Calculated properties

When C on Si's site near the interface of SiO2 on 4H-SiC(11-20) (2.1 Å into the amorphous SiO2 from interface 2, at a site bonded to 4 O) is calculated with HSE06 hybrid DFT (remark: one site in one model; includes a wider rearrangement of the stack; involves a charge that breaks a bond of the interface's own; this method missed its lab check), the effective correlation energy U (charge 0) is 0.65 eV. When substitutional Re on the Si site in cubic Mo3Si [Pm-3n, cubic] is calculated with r2SCAN meta-GGA, the Bader charge of Re is -0.83 e, the magnetic moment of Re is 0 μB, the relaxation volume is 4.9 Å³ and the shortest Re-Mo distance is 2.76 Å.